Formula	Symmetry	Functional	Result
WMo$_{2}$CrN$_{4}$	#156	SevenNet-0 (machine-learned potential)	heat of formation -0.39 eV per atom
Y$_{8}$As$_{3}$Te$_{4}$Se	#166	HSE06	density of states within about 0.4 eV of the Fermi energy 0.334 states/eV per atom